crystal  functional  remark  step-down diffusion barrier via atomic exchange, relative to the upper-edge site [eV]  ΔEES for the exchange mechanism, ETS(descent) − ETS(terrace) [eV]
lone Ru adatom at an A step (square microfacet) of Ru(0001), with Ge at every third step-edge site  DFT (PBEsol)  the same calculation in r2SCAN+rVV10 missed its lab check on barriers; functionals disagree on its spin; the added element's arrangement is assumed  0.581  0.069